r2SCAN+U+rVV10 predicts that Rb2LiCrCl6 [P-3m1, trigonal] has a mean Bader atomic volume of rubidium of 27.5 Å^3, a mean Bader atomic volume of lithium of 3.3 Å^3, a mean Bader atomic volume of chromium of 9.0 Å^3 and a mean Bader atomic volume of chlorine of 29.5 Å^3. r2SCAN+rVV10 predicts that RbTl5Br6 [C2/m, monoclinic] has a bulk/shear modulus ratio of 3.13, a P-wave velocity VP of 2.23 km s⁻¹, a transverse speed of sound of 1.06 km s⁻¹, a mean sound velocity vm of 1.19 km s⁻¹, a TD of 106 K and a κph,min of 0.22 W/(m K).